Calculated properties

[DD-RSH-CAM] YAl3N4 (space group Cm), interstitial Ni, an ordered alloy: distance between Ni and its nearest neighbor N in the +2 charge state = 2.07 angstrom, distance between Ni and its nearest neighbor N in the +1 charge state = 2.03 angstrom, distance between Ni and its nearest neighbor N in the 0 charge state = 1.90 angstrom
[DD-RSH-CAM] hexagonal BN, Ni_B: distance between Ni and its nearest neighbor N in the +2 charge state = 1.92 angstrom, Δr(Ni) from the lattice site, q = +2 = 1.23 angstrom, distance between Ni and its nearest neighbor N in the +1 charge state = 1.89 angstrom, Δr(Ni) from the lattice site, q = +1 = 1.15 angstrom, distance between Ni and its nearest neighbor N in the 0 charge state = 1.79 angstrom, Δr(Ni) from the lattice site, q = 0 = 0.98 angstrom